Calculated properties

## Cs2CuNbSe4 (Fddd), +4.5% uniaxial strain along [001], other dimensions held
PBEsol results
theoretical band gap: 1.64 eV

## Cd2Pd2Y3Li (R-3m)
PET-OMat-S (machine-learned potential) results
E_form: -0.32 eV atom⁻¹

## Zn3Cd4BeS8 (Pm)
r2SCAN+D4 results
remark: doubtful: it includes the strain energy of another functional's geometry
E_form: -0.92 eV atom⁻¹

## SrCdLi2H6 (P4/mmm)
PBEsol results
E_form: -0.12 eV atom⁻¹

## InB2N2Sb (Cm), 9 GPa
PBEsol results
average volume per atom: 13.2 Å³ per atom

## YPaO4 (I41/amd), +4.5% biaxial strain in the (001) plane, other dimensions held
r2SCAN+D3(BJ) results
εs: 34.0

## CrScBC (Pmmn)
PBE results
maximum local spin moment: 0.000 Bohr magnetons

## Cs2BaSi4 (Ima2)
r2SCAN+D4 results
E_form: -0.18 eV atom⁻¹

## In4Te2SeS (P3m1)
optB88-vdW results
remark: doubtful: the gap is so narrow that the bands may be crossed or inverted
theoretical band gap: 0.07 eV

## ordered In0.5Al0.5N (I-42d)
PBE results
lattice parameter a: 4.742 Å
lattice constant c: 9.275 Å
crystallographic density Dx: 5.409 g/cm³
mean NN distance: 1.981 Å
min. NN distance for In: 2.179 Å

## Al2GaInSb4 (Pmm2), 1 GPa
PBEsol results
remark: without LO-TO splitting
highest phonon wavenumber at q = 0 (without LO–TO splitting): 322 cm⁻¹

## Al2GaInS6 (R3)
MACE-MPA-0 (machine-learned potential) results
E_form: -0.73 eV atom⁻¹